Task: estimate the r2SCAN+rVV10, from the Fermi surface result for Bi2Sb2Te in R-3m.
Answer: ⟨ħω_p⟩ 8.76 eV

Q: What does r2SCAN, from the Fermi surface give for MgAu4Zn3 in R3?
A: The ⟨ħω_p⟩ is 6.30 eV.

Task: estimate the r2SCAN, from the Fermi surface result for BaGa2Al2 in I4/mmm.
Answer: ⟨ħω_p⟩ 3.71 eV

Q: What does r2SCAN, from the Fermi surface give for Hf5Al6C9 in R-3m?
A: The ⟨ħω_p⟩ is 3.79 eV.